Computed values

* CdCl2, neutral Cd vacancy (VCd) in a sheet, 36-atom cell: DFT (PBEsol) total spin magnetic moment of the cell 2 μB, largest local magnetic moment (spin contribution) 0.080 μB
* wurtz-stannite Ag2CdSiS4, Co on the Cd site (CoCd), 1 in 4: r2SCAN meta-GGA total spin magnetic moment of the cell 3 μB, largest local magnetic moment (spin contribution) 2.407 μB
* HfCrRuAl in No. 216, Mo on the Cr site (MoCr), 1 in 8: r2SCAN+rVV10 (remark: doubtful: the moment doesn't fit the electron count, so bands are partly filled on this k-mesh) total spin magnetic moment of the cell 23.78 μB, largest local magnetic moment (spin contribution) 3.244 μB
* Mg3MnN3 in P3, neutral Mn-on-Mg antisite, 42-atom cell: LDA+U total spin magnetic moment of the cell 5.001 μB, largest local magnetic moment (spin contribution) 4.218 μB
* SnSb2Te4 in R-3m, Co substituting for Sn, 1 in 4: DFT-LDA (remark: doubtful: the moment doesn't fit the electron count, so bands are partly filled on this k-mesh) total spin magnetic moment of the cell 2.678 μB, largest local magnetic moment (spin contribution) 1.760 μB
* NiCu4 in I4/mmm, neutral Ni vacancy, 25-atom cell: r2SCAN meta-GGA (remark: doubtful: the cells may be in different spin or electronic states, so their differences needn't come from the stated change) total spin magnetic moment of the cell 1.006 μB
* beta-Al2TiO5, Sn on the Al site (SnAl), 1 in 12: DFT-LDA (remark: doubtful) total spin magnetic moment of the cell 0.000 μB, largest local magnetic moment (spin contribution) 0.000 μB
* monoclinic HfO2 in No. 14, Cd on the Hf site (CdHf), 25% Cd: r2SCAN meta-GGA total spin magnetic moment of the cell 2 μB, largest local magnetic moment (spin contribution) 0.518 μB
* SrY2O4 in Cmcm, Na substituting for Sr, 25% Na: DFT-LDA (remark: doubtful: the moment doesn't fit the electron count, so bands are partly filled on this k-mesh) total spin magnetic moment of the cell 0.785 μB, largest local magnetic moment (spin contribution) 0.075 μB
* Ti4Cr3N7 in No. 107, Pb on the Ti site (PbTi) (site 2 of 4), 25% Pb: HSE06 hybrid DFT (remark: not the ground state) total spin magnetic moment of the cell 7.778 μB, largest local magnetic moment (spin contribution) 2.495 μB
* LiMnSb in No. 129, neutral Sb interstitial (Sb_i), 24-atom cell: mTASK (remark: doubtful: the moment doesn't fit the electron count, so bands are partly filled on this k-mesh) total spin magnetic moment of the cell 0.555 μB, largest local magnetic moment (spin contribution) 4.459 μB
* SrCuTaS4 in No. 11, Pd on the Cu site (PdCu), 1 in 4: BLYP total spin magnetic moment of the cell 1 μB, largest local magnetic moment (spin contribution) 0.421 μB
* Be2SnSiP4 in No. 82, Au on the Be site (AuBe) (site 1 of 2), 1 in 10: DFT (PBEsol) (remark: doubtful: the moment doesn't fit the electron count, so bands are partly filled on this k-mesh) total spin magnetic moment of the cell 0.707 μB, largest local magnetic moment (spin contribution) 0.082 μB
* Pd2In3 in No. 164, Mn on the Pd site (MnPd), 1 in 12: HISS total spin magnetic moment of the cell 4.436 μB, largest local magnetic moment (spin contribution) 4.532 μB
* YSc3In2N6 in No. 5, neutral Sc vacancy (VSc) (site 3 of 3), 36-atom cell: r2SCAN meta-GGA total spin magnetic moment of the cell 3 μB, largest local magnetic moment (spin contribution) 0.403 μB
* Cd5ZnSTe5 in No. 25, neutral Cd vacancy (VCd) (site 2 of 5), 24-atom cell: DFT-LDA (remark: doubtful) total spin magnetic moment of the cell 0.343 μB, largest local magnetic moment (spin contribution) 0.058 μB
* LaF3 in No. 176, Zr on the La site (ZrLa), 1 in 12: r2SCAN meta-GGA total spin magnetic moment of the cell 1 μB, largest local magnetic moment (spin contribution) 0.570 μB
* orthorhombic CaHfO3 in No. 62, neutral antisite Ca on the Hf sublattice (CaHf), 40-atom cell: DFT (PBEsol) total spin magnetic moment of the cell 1.918 μB, largest local magnetic moment (spin contribution) 0.209 μB
* YMnC2 in No. 194, P on the C site (PC), 1 in 16: r2SCAN meta-GGA (remark: doubtful) total spin magnetic moment of the cell 20.26 μB
* Sn6SiO8 in No. 119, Zr on the Sn site (ZrSn), 1 in 12: r2SCAN meta-GGA (remark: doubtful) total spin magnetic moment of the cell 0.446 μB, largest local magnetic moment (spin contribution) 0.037 μB
* Ti2NbRu6Al3 in No. 164, Mn on the Nb site (MnNb), 1 in 4: HSE06 hybrid DFT (remark: doubtful) total spin magnetic moment of the cell 2.124 μB
* BeZn2STe2 in No. 186, Cl on the S site (ClS), 1 in 8: HSE06 hybrid DFT (remark: doubtful) total spin magnetic moment of the cell 0.000 μB, largest local magnetic moment (spin contribution) 0.000 μB
* Al6PAs3Sb2 in No. 6, neutral As vacancy (VAs) (site 2 of 3), 24-atom cell: WC (remark: doubtful) total spin magnetic moment of the cell 0.296 μB, largest local magnetic moment (spin contribution) 0.023 μB
* Ga4B3P7 in No. 8, neutral P vacancy (VP) (site 5 of 7), 42-atom cell: DFT-LDA (remark: doubtful: the moment doesn't fit the electron count, so bands are partly filled on this k-mesh) total spin magnetic moment of the cell 0.762 μB, largest local magnetic moment (spin contribution) 0.095 μB
* Ga3Al4As7 in Cm, neutral As vacancy (site 6 of 7), 28-atom cell: HSEsol (remark: doubtful) total spin magnetic moment of the cell 0.000 μB, largest local magnetic moment (spin contribution) 0.000 μB
* AgCrO3F in No. 12, N on the O site (NO) (1-fold site), 8.33% N: optB88-vdW total spin magnetic moment of the cell 1 μB, largest local magnetic moment (spin contribution) 0.349 μB
* Si2CN4 in No. 7, Te on the N site (TeN) (3-fold site), 1 in 16: AM05 total spin magnetic moment of the cell 1 μB, largest local magnetic moment (spin contribution) 0.227 μB
* K2P3 in Fddd, neutral K vacancy (10-fold site), 40-atom cell: DFT (PBEsol) total spin magnetic moment of the cell 0.948 μB, largest local magnetic moment (spin contribution) 0.062 μB
* ScAlO3 perovskite in Pnma, C substituting for O (site 1 of 2), 8.33% C: mBEEF total spin magnetic moment of the cell 2 μB, largest local magnetic moment (spin contribution) 0.754 μB
* InTaO4 in No. 109, neutral antisite Ta on the In sublattice (TaIn), 24-atom cell: MVS (remark: doubtful: the moment doesn't fit the electron count, so bands are partly filled on this k-mesh) total spin magnetic moment of the cell 1.607 μB, largest local magnetic moment (spin contribution) 0.786 μB
* CsKNaP in No. 164, neutral K vacancy (VK), 32-atom cell: r2SCAN meta-GGA total spin magnetic moment of the cell 1 μB, largest local magnetic moment (spin contribution) 0.237 μB
* LiScAs2O7 in C2, N substituting for O (site 1 of 4), 1 in 21: vdW-DF-C09 total spin magnetic moment of the cell 1 μB, largest local magnetic moment (spin contribution) 0.778 μB